Compound; Space group; Case; Functional; Remark; Result
RhTi; P4/mmm, #123; uniaxial strain ε = -1.5% along [001]; hybrid DFT (HSE06); doubtful: the average over energy may be far from the value at the Fermi level itself, and can even change the other way; density of states within about 0.2 eV of the Fermi level 0.763 states/eV per atom
HgS2Sn4Te3; I4/mmm, #139; -; DFT (r2SCAN); -; density of states within about 0.2 eV of the Fermi level 0.290 states/eV per atom
AlCu2Y; Fm-3m, #225; -; hybrid DFT (HSE06); -; "density of states within about 0.2 eV of the Fermi level 0.267 states/eV per atom; mean Fermi velocity 8.150 10⁵ m/s"
Au3Co3Sn2; Pm, #6; lattice parameters set to Co3Cu3Sn2 values; HISS; -; density of states within about 0.2 eV of the Fermi level 0.386 states/eV per atom
Au5Sn; R32, #155; -; DFT (PBEsol); -; density of states within about 0.2 eV of the Fermi level 0.272 states/eV per atom
CoSi2Ta5; P-4m2, #115; lattice parameters set to V5CoSi2 values; optB86b-vdW; -; density of states within about 0.2 eV of the Fermi level 0.498 states/eV per atom
MoNb7; I4/mmm, #139; -; optB86b-vdW; -; density of states within about 0.2 eV of the Fermi level 1.329 states/eV per atom
Ca2Cu3Ge2P2Pd; C2, #5; -; DFT (LDA); -; density of states within about 0.2 eV of the Fermi level 0.268 states/eV per atom
NiAs-type TeTi; -; -; BEEF-vdW; -; "density of states within about 0.2 eV of the Fermi level 0.771 states/eV per atom; mean Fermi velocity 1.988 10⁵ m/s"
Al3Ir2RuSc3; P-62m, #189; uniaxial strain ε = -3.6% along [0001]; BLYP; -; density of states within about 0.2 eV of the Fermi level 0.783 states/eV per atom
VCu3; P63/mmc; -; HISS; -; "density of states within about 0.2 eV of the Fermi level 0.349 states/eV per atom; largest spin moment on one atom 2.872 μB"
Ag3CrSe4; P-43m, #215; -; TASK; -; "density of states within about 0.2 eV of the Fermi level 0.453 states/eV per atom; spin polarisation near the Fermi level 59.36 %; largest spin moment on one atom 2.665 μB"
BaCd4GeSi2; P4/mmm, #123; -; DFT (PBEsol); -; "density of states within about 0.2 eV of the Fermi level 0.258 states/eV per atom; shear modulus (Hill average) 27.22 GPa; Young's modulus (Hill average) 70.77 GPa; elastic constant C11 88.39 GPa; elastic constant C12 38.78 GPa; elastic constant C13 47.35 GPa"
FeIrNiV; Pmmm, #47; (001) plane strained biaxially by +0.5%; optB86b-vdW; doubtful; "density of states within about 0.2 eV of the Fermi level 0.651 states/eV per atom; mean Fermi velocity 3.137 10⁵ m/s; spin polarisation near the Fermi level -35.75 %; largest spin moment on one atom 1.975 μB"
CoMo; R-3m, #166; -; WC; not the ground state; "density of states within about 0.2 eV of the Fermi level 1.266 states/eV per atom; mean Fermi velocity 4.079 10⁵ m/s; spin polarisation near the Fermi level -6.53 %; largest spin moment on one atom 0.681 μB"
PbSe2Ta; P63/mmc, #194; -; DFT (r2SCAN); -; "density of states within about 0.2 eV of the Fermi level 0.424 states/eV per atom; shear modulus (Hill average) 24.78 GPa; Young's modulus (Hill average) 65.95 GPa; elastic constant C11 136.6 GPa; elastic constant C12 46.03 GPa; elastic constant C13 17.00 GPa"
Al4As4PSb; Imm2, #44; under 6 GPa pressure; hybrid DFT (HSE06); -; density of states within about 0.2 eV of the Fermi level 0.169 states/eV per atom
Cd3V; Pm-3m, #221; -; DFT (LDA); -; "density of states within about 0.2 eV of the Fermi level 1.211 states/eV per atom; mean Fermi velocity 2.226 10⁵ m/s; spin polarisation near the Fermi level 9.74 %; largest spin moment on one atom 1.523 μB"
Ag2Ni5Sn; I4/mmm, #139; -; DFT (PBEsol); -; "density of states within about 0.2 eV of the Fermi level 0.984 states/eV per atom; shear modulus (Hill average) 60.91 GPa; Young's modulus (Hill average) 163.7 GPa; elastic constant C11 237.9 GPa; elastic constant C12 125.7 GPa; elastic constant C13 160.1 GPa"
GaNb8; I4/mmm, #139; -; WC; -; density of states within about 0.2 eV of the Fermi level 1.007 states/eV per atom
AlGaMg6Pd2; Pmm2, #25; uniaxial strain ε = -0.5% along [010]; DFT (PBEsol); -; "density of states within about 0.2 eV of the Fermi level 0.365 states/eV per atom; uniaxial stress, positive in tension -0.394 GPa"
Sc4Sn3Ge; Pmm2; -3% uniaxial strain along [001]; rev-vdW-DF2; -; density of states within about 0.2 eV of the Fermi level 0.613 states/eV per atom
Pt4Sc3Zn2; C2/m, #12; -; vdW-DF; -; density of states within about 0.2 eV of the Fermi level 0.485 states/eV per atom
LaAuSi; P63mc; on the lattice of LaAuGe; DFT (LDA); doubtful: the average over energy may be far from the value at the Fermi level itself, and can even change the other way; density of states within about 0.2 eV of the Fermi level 0.515 states/eV per atom